1. Au2AgNiIn2 (space group C2): PBEsol+DMFT largest lasting moment of a d shell in the paramagnet 0.148 μB, largest instantaneous moment of a d shell 0.990 μB, mass enhancement of the quasiparticles 1.359
2. TiTaCu (space group P4/nmm), on the lattice of TiWCu: r²SCAN resistivity times mean free path, ρλ (along c) 18.48 10⁻¹⁶ Ω m²
3. MnRuNiAl (space group F-43m), +1.5% uniaxial strain along [001]: r2SCAN+rVV10 magnetic moment 1.02 μB per atom
4. NiAs-type barium oxide (space group P63/mmc), -3% biaxial strain in the (11-20) plane: GGA-PBEsol lowest optical phonon at the zone centre (negative if imaginary) 87.35 cm⁻¹
5. Rb2FeBr4 (space group I4/mmm): GGA-PBEsol (remark: not the ground state) formation energy -1.27 eV per atom
6. Li3POSe3 (space group Cm): GGA-PBEsol hole mass (harmonic mean over directions) 0.991 m_e, shear modulus (Hill average) 13.40 GPa, Young's modulus (Hill average) 34.88 GPa, Poisson's ratio (Hill average) 0.302, longitudinal speed of sound in a polycrystal 3.766 km/s
7. MgHgBeS3 (space group Imm2), -4.5% biaxial strain in the (001) plane: r2SCAN+rVV10 volume 19.6 Å³ per atom
8. HfGa2 (space group Cmcm): HSE06 (remark: without LO-TO splitting) highest zone-center phonon 229 cm⁻¹
9. K2InBiI6 (space group R3): PET-OMat-S (machine-learned potential) volume 49.1 Å³ per atom
10. BaPdInSn2 (space group I4mm): GGA-PBEsol elastic constant C33 95.22 GPa, elastic constant C44 26.12 GPa, Drude plasma energy (mean over directions) 3.938 eV, Drude plasma energy (in the basal plane) 3.839 eV, Drude plasma energy (along c) 4.130 eV, resistivity times mean free path, ρλ (mean over directions) 23.18 10⁻¹⁶ Ω m²
11. ZrMoSe3Te (space group P3m1): PBEsol+DMFT largest lasting moment of a d shell in the paramagnet 0.034 μB, largest instantaneous moment of a d shell 1.803 μB, mass enhancement of the quasiparticles 1.024
12. Pb2TiNbO6 (space group P4/mmm), +2% biaxial strain in the (001) plane: r2SCAN+rVV10+SOC calculated band gap 0.00 eV
13. AuCdAs (space group P3m1): RPA@r2SCAN formation energy 0.12 eV per atom
14. WMnNiAl (space group F-43m), +1.5% shear strain between [001] and [110]: r²SCAN (remark: without LO-TO splitting) highest zone-center phonon 343 cm⁻¹
15. ordered In0.5Ga1.5NAs (space group P3m1): MS-PBEl formation energy 0.09 eV per atom
16. Zr2Mo (space group C2/m), on the lattice of Ti2Mo: rSCAN density of states within about 0.2 eV of the Fermi level 1.083 states/eV per atom, mean Fermi velocity 4.607 10⁵ m/s